DFT results

Calculations on HfCl4 adsorbed on a full inhibitor layer of (tert-butyl)(dimethylamino)dimethylsilane (bound by SiMe2(tBu)(NMe2) + H* → SiC6H15* + C2H7N; 2.1 per nm²) on a-SiO2 (4.1 OH/nm²) (supercell area 1.45 nm², p_gas = 10 Pa) with transition-state theory on HSE06-D3(BJ)//r²SCAN+rVV10 (remark: not checked against measurements; one patch of a glass that a learned potential made; the slab has a lower form; with estimated vibrations) yield a base-10 logarithm of the equilibrium fractional coverage of the intact adsorbate at 250 °C, without reactions of -5.5.
Calculations on dimethylbis(methylcyclopentadienyl)hafnium adsorbed on a full inhibitor layer of aniline (bound by aniline → C6H6N* + ½ H2; 5.4 per nm²), less one molecule per cell, on clean (111) facet of Cu (surface cell area 1.48 nm²) with transition-state theory on r²SCAN+rVV10 (remark: not checked against measurements; with estimated vibrations) yield an Arrhenius activation energy of molecular desorption at 250 °C of 0.57 eV, a log10 of the prefactor of molecular desorption in s⁻¹ at 250 °C of 18.4, a base-10 logarithm of the rate constant for desorption of the intact molecule in s⁻¹ at 150 °C of 11.5 and a base-10 logarithm of the rate constant for desorption of the intact molecule in s⁻¹ at 250 °C of 12.8.